Computed values

According to the single-layer tool (HSE06, on r2SCAN+rVV10's structure), rhombohedral BiSiSe3 in R-3, No. 148 has a HSE06 energy gap of a single layer in vacuum of 2.12 eV.